Simulation summary

substitutional silicon at the Hf site in the 180° polarization domain wall lying on (100) in Pca2_1 Hf0.5Zr0.5O2 (with the tetragonal pattern reversed and the polar layers in register, cations ordered in planes that alternate along c, charge 0, defect at (0, 0, 0) of the non-polar parent's cell, one defect per 51 Å² of wall) was studied in PBEsol on r2SCAN+rVV10 geometries (remark: not checked against measurements; the defect partly reverses its neighbours; the wall doesn't stay at some places; the wall slides freely from some places), where its binding energy between defect and domain wall, E_b > 0 for attraction equals 0.088 eV.
Within PBEsol on r2SCAN+rVV10 geometries, Y_Hf–V_O pair at the 180° (100) DW in polar o-phase HfO2 (Pca2_1) (with the tetragonal pattern kept and the polar layers in register, charge +1, defect at (0.5, 0, 0.5) and (0.25, -0.25, 0.25) of the non-polar parent's cell, 3-fold O site, one defect per 51 Å² of wall) (remark: not checked against measurements; the wall slides freely from some places; the fixed cell favours places midway through a step; uncorrected for its images' field, which can attract the wall) is found to have a binding energy between defect and domain wall, E_b > 0 for attraction of 0.481 eV.
substitutional aluminum at the Hf site in the 180° polarization domain wall lying on (010) in Pca2_1 Hf0.5Zr0.5O2 (with the tetragonal pattern kept and the polar layers in register, cations ordered in planes that alternate along c, at +1% biaxial strain across the polar axis, charge -1, defect at (0, 0, 0) of the non-polar parent's cell, one defect per 53 Å² of wall) was studied in LDA on r2SCAN+rVV10 geometries (remark: not checked against measurements; the wall slides freely from some places; the wall is held partway through a step, so it depends on the defects' spacing; uncorrected for its images' field, which can attract the wall), where its binding energy between defect and domain wall, E_b > 0 for attraction equals 0.388 eV.
Within HSE06 on r2SCAN+rVV10 geometries, Al-site B paired with Al-site Sc at the (21-30) 180° domain boundary in AlN (wurtzite) (an IDB* with a kink every 2½ cells, whose step moves those kinks, charge 0, defect at (0.333, 0.667, 0) and (-0.333, 0.333, -0.5) of the non-polar parent's cell, one defect per 82 Å² of wall) (remark: not checked against measurements) is found to have a binding energy between defect and domain wall, E_b > 0 for attraction of 0.158 eV and a magnitude of ΔE between the domains on either side of the wall of 0.091 eV.
Within PBEsol on r2SCAN+rVV10 geometries, Ta dopant on the Ti sublattice at the (100)-plane 180° domain wall in tetragonal BaTiO3 (with a and b clamped to SrTiO3, charge +1, defect at (0.5, 0.5, 0.5) of the non-polar parent's cell, one defect per 65 Å² of wall) (remark: not checked against measurements; uncorrected for its images' field, which can attract the wall) is found to have a binding energy between defect and domain wall, E_b > 0 for attraction of 0.007 eV and a magnitude of ΔE between the domains on either side of the wall of 0.000 eV.
a vacancy of O at the 180° domain wall on (010) in polar orthorhombic (Pca21) Hf0.5Zr0.5O2 (with the tetragonal pattern reversed and the polar layers in register, which is locally Pbca, cations ordered in planes that alternate along c, charge 0, defect at (0.25, 0.75, 0.25) of the non-polar parent's cell, 3-fold O site, one defect per 53 Å² of wall) was studied in LDA on r2SCAN+rVV10 geometries (remark: not checked against measurements), where its binding energy between defect and domain wall, E_b > 0 for attraction equals 0.019 eV and its magnitude of ΔE between the domains on either side of the wall equals 0.000 eV.
Al on the Zn site at the 180° domain boundary on the (10-10) plane in wurtzite ZnO (the zigzag inversion boundary IDB*, charge +1, one defect per 101 Å² of wall) was studied in r2SCAN on r2SCAN+rVV10 geometries (remark: not checked against measurements; uncorrected for its images' field, which can attract the wall), where its binding energy between defect and domain wall, E_b > 0 for attraction equals 0.118 eV and its magnitude of ΔE between the domains on either side of the wall equals 0.000 eV.
Within r2SCAN+rVV10, substitutional lanthanum at the Zr site in the 180° polarization domain wall lying on (010) in Pca2_1 ZrO2 (with the tetragonal pattern reversed and the polar layers in register, which is locally Pbca, charge -1, defect at (0, 0, 0) of the non-polar parent's cell, one defect per 54 Å² of wall) (remark: not checked against measurements; uncorrected for its images' field, which can attract the wall) is found to have a binding energy between defect and domain wall, E_b > 0 for attraction of 0.083 eV and a magnitude of ΔE between the domains on either side of the wall of 0.000 eV.